First-principles data

Task: estimate the r2SCAN meta-GGA result for Pu2H2TeSe [P-3m1].
Answer: calculated E_gap 0.00 eV